Calculated properties

We ran r²SCAN molecular dynamics on one impact of a neutral 8 eV He atom on bare (100) face of W (incidence along the surface normal, impact parameter 0.77 Å with respect to first-layer W and 1.23 Å with respect to W at 1.5 Å depth, surface temperature 0 K, depth counted downward from the top host atom) (remark: one trajectory, not a mean) and found that its kinetic energy of the projectile (at 0.7 fs) is 7.97 eV, its kinetic energy of the projectile (at 4 fs) is 7.88 eV, its kinetic energy of the projectile (at 7.3 fs) is 7.68 eV, its kinetic energy of the projectile (at 10.8 fs) is 6.78 eV, its kinetic energy of the projectile (at 14.6 fs) is 1.97 eV and its kinetic energy of the projectile (at 16 fs) is 3.40 eV.

When one impact of a neutral 6.8 eV Xe atom on bare (111) face of Pt (45° off normal, 0 K slab, initial line of flight 0.44 and 1.89 Å from two Pt atoms of the top layer, depth z positive into the slab from the outermost host atom) is calculated with r²SCAN molecular dynamics (remark: one trajectory, not a mean), the kinetic energy of the projectile (at 130.1 fs) is 3.01 eV, the kinetic energy of the projectile (at 136.1 fs) is 2.72 eV, the kinetic energy of the projectile (at 194.8 fs) is 3.60 eV, the kinetic energy of the projectile (at 222.9 fs) is 3.65 eV, the kinetic energy of the projectile (at 251 fs) is 3.65 eV and the kinetic energy of the projectile (at 307.3 fs) is 3.59 eV.